Computed values

optB88-vdW gives 4Ha-tantalum(IV) selenide an electronic density of states near the Fermi level (within about 0.4 eV) of 0.674 states/eV per atom.
DFT-r2SCAN predicts that Al_Ni in infinite-layer LaNiO₂ (1 in every 8 substituted) has an electronic density of states near the Fermi level (within about 0.4 eV) of 0.095 states/eV per atom, a spin polarisation in the vicinity of the Fermi level of -12.71 %, a net magnetic moment of the simulation cell (spin only) of 1.736 Bohr magnetons and a largest local magnetic moment (spin contribution) of 1.163 Bohr magnetons.
DFT-r2SCAN gives V_Mg⁰ (site 1 of 2) in tetragonal Mg₂Y₃ (P4/mmm, No. 123) (40-atom host supercell) an electronic density of states near the Fermi level (within about 0.4 eV) of 1.179 states/eV per atom.
r²SCAN+D3(BJ)-ATM predicts that As substituting for P in AgCuPS4 (I-4) (1 in 5) has an electronic density of states near the Fermi level (within about 0.4 eV) of 0.567 states/eV per atom.
rev-vdW-DF2 gives NbS2 (R-3m) an electronic density of states near the Fermi level (within about 0.4 eV) of 0.510 states/eV per atom.
DFT-r2SCAN gives Sr substituting for Lu in LuIr3B2 (P6/mmm) (1 in 6) an electronic density of states near the Fermi level (within about 0.4 eV) of 0.308 states/eV per atom.
DFT-PBEsol predicts that V_Mg⁰ in tetragonal MgTi₂Rh₃ (P4/mmm, No. 123) (24-atom host supercell) has an electronic density of states near the Fermi level (within about 0.4 eV) of 0.699 states/eV per atom.
HISS gives Ga_B in tetragonal VW₂B₂ (P4/mbm, No. 127) (1 in every 12 substituted) an electronic density of states near the Fermi level (within about 0.4 eV) of 0.291 states/eV per atom.
DFT-r2SCAN predicts that tetragonal ScTaPd₆ (P4/mmm, No. 123) has an electronic density of states near the Fermi level (within about 0.4 eV) of 0.459 states/eV per atom.
mTASK predicts that tetragonal Ti₂Ni₉Zn (P4/mmm, No. 123) has an electronic density of states near the Fermi level (within about 0.4 eV) of 0.502 states/eV per atom, a spin polarisation in the vicinity of the Fermi level of -52.83 % and a largest local magnetic moment (spin contribution) of 0.640 Bohr magnetons.
DFT-r2SCAN predicts that orthorhombic La₂CuO₄ (lanthanum copper oxide) (Cmce, No. 64) has an electronic density of states near the Fermi level (within about 0.4 eV) of 0.139 states/eV per atom.
rev-vdW-DF2 predicts that Cr_Ti in 1T-titanium(IV) telluride (1 in every 9 substituted) has an electronic density of states near the Fermi level (within about 0.4 eV) of 0.514 states/eV per atom, a spin polarisation in the vicinity of the Fermi level of 3.36 %, a net magnetic moment of the simulation cell (spin only) of 2.684 Bohr magnetons and a largest local magnetic moment (spin contribution) of 2.670 Bohr magnetons.
DFT-PBEsol predicts that Ge_Si (next to 4 Pt, 3 Si and 3 Ti) in orthorhombic TiPtSi₂ (Pmn2₁, No. 31) (1 in every 16 substituted) has an electronic density of states near the Fermi level (within about 0.4 eV) of 0.493 states/eV per atom.
HSE12s gives In_Ga (4-fold site) in orthorhombic Y₂Pt₄Ga₃Si (C222, No. 21) (1 in every 9 substituted) an electronic density of states near the Fermi level (within about 0.4 eV) of 0.326 states/eV per atom.
DFT-HSE06 predicts that Mg_Al in Zr₃AlC₂ MAX phase (P6₃/mmc, No. 194) (1 in every 6 substituted) has an electronic density of states near the Fermi level (within about 0.4 eV) of 0.274 states/eV per atom.
DFT-PBEsol gives a neutral N interstitial in CaRh2 (Fd-3m) (24-atom cell) an electronic density of states near the Fermi level (within about 0.4 eV) of 0.907 states/eV per atom.